Relaxed structures from a DFT study of one impact of a neutral 25 eV Ar atom on α-cristobalite SiO2(101) with 2.4 OSiMe3 and 2.4 OH per nm²; incident along the normal, on a line that passes 1.79 Å from H 0.4 Å above the top and 1.19 Å from H 0.1 Å below the top

They can include metastable forms, forms that only their symmetry keeps from distorting, and reference structures, such as a clean host or a free molecule. Many lattices were held, and may come from another functional. Learned potentials proposed many of the starting structures, and made any amorphous part.

A slab (12 C, 48 H, 64 O and 36 Si atoms), relaxed in r2SCAN with the first 40 atoms held:
160
Lattice="12.8567 0 0 -2.0524 12.6918 0 0 0 26.1" pbc="T T F"
H 7.08 2.814 2
H 3.353 5.987 2
H -0.375 9.16 2
H 8.755 12.333 2
H 1.73 0.184 2.474
H 10.859 3.357 2.474
H 7.132 6.53 2.474
H 3.405 9.703 2.474
O 5.86 1.102 3.332
O 2.133 4.275 3.332
O 11.262 7.448 3.332
O 7.535 10.621 3.332
Si 6.589 2.542 3.355
Si 2.862 5.715 3.355
Si -0.866 8.888 3.355
Si 8.264 12.061 3.355
Si 2.254 0.294 3.843
O 9.266 0.518 3.773
Si 11.383 3.467 3.843
O 5.539 3.691 3.773
Si 7.656 6.64 3.843
O 1.812 6.864 3.773
Si 3.929 9.813 3.843
O 10.941 10.037 3.773
O 0 2.816 3.898
O 9.129 5.989 3.898
O 5.402 9.162 3.898
O 1.675 12.335 3.898
Si 5.232 0.017 4.345
O 2.383 1.84 4.29
Si 1.505 3.19 4.345
O 11.512 5.013 4.29
Si 10.634 6.363 4.345
O 7.785 8.186 4.29
Si 6.907 9.536 4.345
O 4.058 11.358 4.29
O 7.806 2.577 4.414
O 4.078 5.75 4.414
O 0.351 8.923 4.414
O 9.48 12.096 4.414
Si 9.103 1.723 4.843
Si 1.648 8.07 4.844
O 10.418 2.666 4.878
Si 5.377 4.891 4.852
O 6.684 5.847 4.88
O 2.966 9.009 4.878
Si 10.779 11.235 4.858
O -0.769 12.19 4.879
O 5.306 0.627 5.847
O 10.705 6.98 5.845
O 1.564 3.78 5.864
O 6.963 10.132 5.859
O 8.853 1.15 6.328
O 5.169 4.286 6.336
O 1.394 7.501 6.33
O 10.571 10.629 6.343
O 9.652 5.03 7.215
O 2.185 11.373 7.225
Si 4.891 0.161 7.34
O 0.537 1.856 7.321
Si 10.294 6.516 7.339
O 5.927 8.214 7.317
Si 1.171 3.342 7.376
Si 6.565 9.698 7.368
O 11.114 0.599 7.569
O 3.652 6.95 7.565
O 7.391 3.769 7.725
O -0.077 10.105 7.739
Si 9.611 1.161 7.754
Si 5.872 4.309 7.795
Si 2.148 7.512 7.758
Si -1.598 10.643 7.813
O 3.778 1.168 7.945
O 9.18 7.518 7.949
O 0.065 4.358 7.985
O 5.459 10.713 7.972
O 6.165 0.215 8.334
Si 12.551 0.858 8.279
Si 8.885 4.063 8.274
O 11.574 6.564 8.326
Si 5.089 7.21 8.269
O 7.846 9.749 8.35
Si 1.415 10.414 8.291
O 9.683 2.658 8.376
O 2.455 3.392 8.36
O 5.899 5.817 8.385
O 2.214 9.007 8.387
O -1.559 12.153 8.394
O 8.793 0.214 8.768
O 5.043 3.353 8.791
O 1.34 6.556 8.77
O 10.416 9.692 8.811
Si 3.685 2.48 8.893
Si -0.033 5.703 8.889
Si 9.051 8.823 8.909
Si 5.371 12.051 8.887
O 12.413 1.427 9.795
O 8.899 4.694 9.771
O 4.954 7.771 9.789
O 1.429 11.057 9.784
H 12.003 2.299 9.912
H 8.457 5.547 9.905
H 4.55 8.646 9.909
H 1.103 11.964 9.899
O 3.465 1.991 10.413
O 8.738 8.336 10.407
O 5.17 11.7 10.444
O -0.251 5.373 10.451
H 0.014 8.485 10.485
H 7.676 2.155 10.731
H 11.183 8.174 10.92
H 5.988 1.744 11.073
H 3.89 4.968 11.252
C -0.644 8.108 11.279
H 9.932 0.33 11.383
H 6.395 9.888 11.398
C 7.009 1.684 11.464
H 0.938 3.59 11.461
H 6.86 6.06 11.504
H 2.303 6.812 11.616
H 5.269 4.004 11.801
Si -0.139 6.392 11.783
Si 5.471 12.621 11.814
Si 3.214 2.662 11.924
Si 8.11 8.146 11.936
C 4.214 4.231 11.997
H 0.871 1.942 12.107
H 8.469 5.64 12.146
H -0.539 8.796 12.127
C 1.392 2.904 12.183
C 7.65 6.362 12.206
H 5.679 8.485 12.198
C 6.557 9.139 12.178
C 7.29 12.632 12.222
H 7.061 2.29 12.378
C 1.608 6.51 12.409
H 7.69 11.649 12.489
H 1.975 5.58 12.849
H 10.575 5.616 12.785
H 3.407 11.777 12.882
H 4.151 4.709 12.982
H 9.668 9.759 12.991
H 3.326 0.475 13.091
H 9.509 0.61 13.078
C 11.626 5.653 13.094
H 6.611 9.662 13.14
C 3.781 1.464 13.225
H 1.213 3.302 13.191
H 7.212 6.28 13.211
H 1.645 7.285 13.188
H 10.271 8.108 13.211
C 9.367 8.721 13.182
C 4.458 11.864 13.178
H 4.866 1.341 13.255
H 11.94 4.626 13.319
H 4.815 10.862 13.437
H 11.685 6.231 14.024
H 4.501 12.481 14.085
H 3.461 1.839 14.207
H 8.908 8.689 14.18

A slab after an impact (12 C, 48 H, 64 O and 36 Si atoms), relaxed in r2SCAN with the first 40 atoms held:
160
Lattice="12.8567 0 0 -2.0524 12.6918 0 0 0 26.1" pbc="T T F"
H 7.08 2.814 2
H 3.353 5.987 2
H -0.375 9.16 2
H 8.755 12.333 2
H 1.73 0.184 2.474
H 10.859 3.357 2.474
H 7.132 6.53 2.474
H 3.405 9.703 2.474
O 5.86 1.102 3.332
O 2.133 4.275 3.332
O 11.262 7.448 3.332
O 7.535 10.621 3.332
Si 6.589 2.542 3.355
Si 2.862 5.715 3.355
Si -0.866 8.888 3.355
Si 8.264 12.061 3.355
Si 2.254 0.294 3.843
O 9.266 0.518 3.773
Si 11.383 3.467 3.843
O 5.539 3.691 3.773
Si 7.656 6.64 3.843
O 1.812 6.864 3.773
Si 3.929 9.813 3.843
O 10.941 10.037 3.773
O 0 2.816 3.898
O 9.129 5.989 3.898
O 5.402 9.162 3.898
O 1.675 12.335 3.898
Si 5.232 0.017 4.345
O 2.383 1.84 4.29
Si 1.505 3.19 4.345
O 11.512 5.013 4.29
Si 10.634 6.363 4.345
O 7.785 8.186 4.29
Si 6.907 9.536 4.345
O 4.058 11.358 4.29
O 7.806 2.577 4.414
O 4.078 5.75 4.414
O 0.351 8.923 4.414
O 9.48 12.096 4.414
Si 5.378 4.893 4.849
Si 1.647 8.067 4.844
Si 10.776 11.24 4.845
Si 9.107 1.72 4.862
O 10.418 2.669 4.877
O 6.69 5.839 4.877
O 2.961 9.013 4.879
O -0.765 12.182 4.879
O 7.001 10.149 5.845
O 5.225 0.609 5.874
O 1.57 3.781 5.858
O 10.704 6.944 5.861
O 5.171 4.302 6.337
O 1.39 7.482 6.324
O 10.516 10.655 6.324
O 8.905 1.173 6.371
O 5.943 8.18 7.158
O 0.541 1.842 7.308
O 9.698 4.985 7.318
Si 6.585 9.661 7.331
O 2.188 11.372 7.331
Si 4.881 0.166 7.403
Si 1.182 3.327 7.364
Si 10.321 6.48 7.365
O 3.651 6.94 7.549
O -0.088 10.089 7.557
O 11.112 0.612 7.737
O 7.399 3.774 7.712
Si 9.594 1.155 7.843
Si 5.888 4.331 7.788
Si 2.143 7.48 7.751
Si -1.594 10.646 7.754
O 5.47 10.662 7.935
O 0.068 4.337 7.965
O 9.203 7.489 7.958
O 3.806 1.149 8.122
Si 5.112 7.233 8.184
O 6.193 0.185 8.348
Si 12.6 0.859 8.321
O 2.47 3.392 8.334
Si 8.861 4.048 8.35
O 11.604 6.557 8.346
O 7.846 9.681 8.346
Si 1.345 10.357 8.266
O 5.913 5.843 8.378
O 2.185 8.976 8.383
O -1.524 12.137 8.387
O 9.618 2.628 8.536
O 8.77 0.154 8.798
O 5.071 3.376 8.788
O 1.351 6.52 8.771
O 10.454 9.696 8.774
Si -0.017 5.662 8.896
Si 9.101 8.811 8.89
Si 5.363 11.967 8.896
Si 3.7 2.539 8.959
O 4.996 7.923 9.649
H 4.432 8.711 9.721
O 12.605 1.442 9.834
O 8.768 4.742 9.815
O 1.156 10.912 9.785
H 8.394 5.638 9.854
H 0.613 11.711 9.881
H 12.219 2.32 9.984
O -0.224 5.256 10.441
O 8.912 8.365 10.427
O 5.149 11.473 10.405
O 3.463 2.278 10.525
H 4.29 5.18 10.667
H 2.522 5.31 10.663
H 0.407 8.132 10.679
H 11.498 8.296 10.708
H 7.564 11.274 10.851
H 9.336 11.303 10.915
H 2.374 12.575 11.045
C 3.386 5.026 11.271
C -0.493 7.964 11.286
H 2.737 9.629 11.334
C 8.43 10.995 11.455
H 5.593 1.02 11.714
H 6.213 8.397 11.732
Si -0.524 6.179 11.814
Si 8.551 9.181 11.849
C 5.136 0.037 11.86
Si 3.355 3.264 11.871
H 9.891 5.652 11.859
Si 4.365 11.406 11.87
H 4.216 8.889 12.01
H 3.454 5.72 12.115
C 3.542 9.749 12.07
H 0.903 2.994 12.209
H -0.396 8.612 12.164
H 8.4 11.583 12.381
H 5.773 3.191 12.518
C 10.753 5.491 12.513
C 7.021 8.329 12.466
H 10.873 4.405 12.63
H 7.243 7.262 12.603
H 1.819 1.573 12.719
C 1.812 2.671 12.729
H 4.572 0.061 12.8
H 1.675 6.639 12.882
H 10.735 9.666 12.948
C 4.809 3.119 13.036
H 6.182 12.64 13.012
C 0.788 6.047 13.131
H 3.069 9.719 13.062
C 9.868 9.032 13.158
C 5.586 11.746 13.234
H 10.211 8.011 13.34
H 1.098 5.029 13.373
H 6.668 8.715 13.429
H 6.277 10.919 13.422
H 10.528 5.897 13.506
H 4.812 2.214 13.65
H 4.755 3.983 13.714
H 1.751 2.992 13.775
H 0.354 6.481 14.043
H 9.417 9.401 14.091
H 5.033 11.941 14.162
